Within a fit to the RPA's screening (on r2SCAN's bands), HfCuKS$_{3}$ (Cmcm) is found to have an inverse range of the screening of 1.29 Å⁻¹.

Sc$_{2}$CuSr$_{2}$BaLiO$_{5}$Te$_{2}$ (I$\bar{4}$m2) was studied in a fit to the RPA's screening (on r2SCAN's bands), where its inverse range of the screening equals 1.31 Å⁻¹.

Y$_{6}$O$_{6}$C$_{2}$N$_{4}$Se (P$\bar{3}$m1) was studied in a fit to the RPA's screening (on r2SCAN's bands), where its inverse range of the screening equals 1.37 Å⁻¹.

AgSr$_{2}$Li$_{2}$AsTe$_{2}$ (P6$_{3}$/mmc) was studied in a fit to the RPA's screening (on r2SCAN's bands), where its inverse range of the screening equals 1.16 Å⁻¹.

NaAlGeTe4 (I-4) was studied in a fit to the RPA's screening (on r2SCAN's bands), where its inverse range of the screening equals 1.09 Å⁻¹.

Within a fit to the RPA's screening (on r2SCAN's bands), AlAc$_{3}$Te$_{6}$ (P2$_{1}$2$_{1}$2) is found to have an inverse range of the screening of 1.19 Å⁻¹.

Sn$_{9}$PbO$_{20}$ (P2/m) was studied in a fit to the RPA's screening (on r2SCAN's bands), where its inverse range of the screening equals 1.41 Å⁻¹.

Within a fit to the RPA's screening (on r2SCAN's bands), GaBe$_{2}$GeSiN$_{5}$ (C222$_{1}$) is found to have an inverse range of the screening of 1.46 Å⁻¹.

Within a fit to the RPA's screening (on r2SCAN's bands), SrLiAs (P$\bar{6}$m2) is found to have an inverse range of the screening of 1.16 Å⁻¹.

Within a fit to the RPA's screening (on r2SCAN's bands), Tl4Ti3S14 (C2/c) is found to have an inverse range of the screening of 1.24 Å⁻¹.

ScLiCs₂Cl₆ (Fm-3m, cubic) was studied in a fit to the RPA's screening (on r2SCAN's bands), where its inverse range of the screening equals 1.29 Å⁻¹.

Ga$_{5}$V$_{4}$O$_{16}$(PO$_{4}$)·H$_{2}$O (P1) was studied in a fit to the RPA's screening (on r2SCAN's bands), where its inverse range of the screening equals 1.20 Å⁻¹.

Within a fit to the RPA's screening (on r2SCAN's bands), GaCsGe₄Se₁₀ (I-4, tetragonal) is found to have an inverse range of the screening of 1.07 Å⁻¹.

As2O5 (C2/c) was studied in a fit to the RPA's screening (on r2SCAN's bands), where its inverse range of the screening equals 1.40 Å⁻¹.

Within a fit to the RPA's screening (on r2SCAN's bands), Ga$_{5}$In$_{3}$Zn$_{8}$O$_{20}$ (P1) is found to have an inverse range of the screening of 1.41 Å⁻¹.

Within a fit to the RPA's screening (on r2SCAN's bands), AlIn$_{2}$P$_{3}$ (Imm2) is found to have an inverse range of the screening of 1.20 Å⁻¹.